Calculated properties

* a-InGaZnO4 at a low density of 5.53 g/cm³, Ga atom (bonded to 4 O at 1.80 to 1.93 Å), defect-free, quenched sample 4: HSE06 on r2SCAN geometries (remark: such values missed their lab check; a learned potential made the glass) quadrupole interaction constant C_Q of the ⁷¹Ga nucleus 18.4 MHz